1. LaY7O12 (I212121): r²SCAN shifted to the HSE06 gap lowest photon energy with direct absorption coefficient α_dir ≥ 1 μm⁻¹ 5.53 eV, calculated optical absorption onset relative to Eg 0.21 eV, lowest photon energy with direct absorption coefficient α_dir ≥ 10 μm⁻¹ 6.31 eV, direct optical absorption coefficient α at λ = 589 nm 0.00 per μm, photovoltaic efficiency limit of a 0.5 μm film from direct optical transitions 0.0 %
2. SnAg₃I₂F₆ (C2/m): DFT (r2SCAN) density of states at the Fermi level 0.44 per eV per atom